1. substrate-free ZrO2 film 5 cation layers thick, cut parallel to the (101) plane of the tetragonal P42/nmc crystal, Miller indices referred to a 3.6 × 3.6 × 5.2 Å cell, 3 HCl adsorbed per 45 Å² surface cell on each side: one-shot HSE06 on r2SCAN+rVV10 orbitals and geometries (remark: this method missed its lab check; sensitive to the arrangement of H; the k-mesh can miss a band edge) bulk-referenced ionization potential (average of the two surfaces) 9.18 eV
2. free-standing (-101) slab of monoclinic (P21/c) Hf0.5Zr0.5O2 with 6 cation layers, Hf/Zr/Hf/Zr plane sequence, bare faces: HSE06 on r2SCAN+rVV10 geometries (remark: this method missed its lab check; the k-mesh can miss a band edge) bulk-referenced ionization potential (average of the two surfaces) 7.46 eV
3. substrate-free HfO2 film 3 cation layers thick, cut parallel to the (111) plane of the non-polar Pbcn crystal, Miller indices referred to a 4.9 × 5.7 × 5.2 Å cell, clean surface: r2SCAN+rVV10 (remark: the same calculation in HSE06 missed its lab check; it may have no barrier to the lower form; only metastable; the k-mesh can miss a band edge) bulk-referenced ionization potential (average of the two surfaces) 7.85 eV
4. freestanding anatase-phase (I41/amd) TiO2 nanosheet with (101) faces and 4 cation layers, 2×1 lateral supercell (A = 39 Å²), top and bottom surfaces each carrying 2 H2O: one-shot HSE06 on r2SCAN+rVV10 orbitals and geometries (remark: this method missed its lab check; sensitive to the arrangement of H; the k-mesh can miss a band edge) bulk-referenced ionization potential (average of the two surfaces) 7.34 eV